According to DFT (r2SCAN), La3Al2 (space group P4/mbm) has a ΔE_f of -0.3 eV atom⁻¹.
According to DFT (r2SCAN), cubic LaY3S4 (space group Pm-3m) has a ΔE_f of -2.3 eV atom⁻¹.